First-principles data

When anatase TiO2 with 1 Dy for Ti and 1 interstitial H in 8 formula units (lowest arrangement found, stress-free, space group P1, the ideal anatase cell's axes a ≤ b) is calculated with DFT-LDA (remark: not checked against measurements; the cell is polar, so this may be a frozen ferroelectric's response; includes local shifts around the defects), the ionic polarization calculated from formal charges is 5.8 μC cm⁻².

We ran HISS on a Si dangling bond bonded to two C atoms and one N atom near the interface between nitrided SiO₂ and 4H-SiC(112̄0) (0.6 Å into the 4H-SiC from interface 2, total charge -1, reaction: Si-H + H in a bond of the channel → bare Si + H2) (remark: one path at one site in one model; the bonds that change differ from those named; the same calculation in HSE06 missed its lab check) and found that its forward activation energy is 1.73 eV, its reverse barrier is 0.65 eV and its reaction energy (negative = exothermic) is 1.08 eV.

When off-center Cl on Lu's site in LuSi (space group Cmcm) is calculated with RPBE (remark: not checked against measurements), the E_f − E_f,min for Cl sites, Lu-rich limit bounded by zero native defect formation energy is 5.24 eV, the E_f − E_f,min for Cl sites, Si-rich limit bounded by zero native defect formation energy is 0.00 eV and the defect formation energy relative to the lowest-energy Cl site, with chemical potentials halfway between their extremes is 2.16 eV.

When the reaction O-H* + HfCl4 → O-HfCl3* + HCl at a full inhibitor layer of butanethiol (bound by BuSH + OH* → C4H9S* + H2O; 3.1 per nm²), less one molecule per cell, on amorphous Ta₂O₅ with 4.7 OH per 100 Å² of surface (cell footprint 1.27 nm², gas pressure set to 10 Pa) is calculated with transition-state theory on HSE06-D3(BJ)//r2SCAN+rVV10 (remark: not checked against measurements; one patch of a glass that a learned potential made; the separated products may be too high; the slab has a lower form; with estimated vibrations), the Arrhenius-form activation energy for release of the gaseous product from the surface at 250 °C is 0.26 eV and the log10(k_des/s⁻¹) of the gaseous product at 250 °C is 12.9.